Q: What does rev-vdW-DF2 give for SiH3Cl(ads) on clean Rh(111) (coverage 1.01 per nm², reacted: split into SiCl (on Rh) and 3 × H (on Rh), 3 Si-H bonds opened)?
A: The shortest bond from adsorbate Si to surface Rh is 2.29 Å.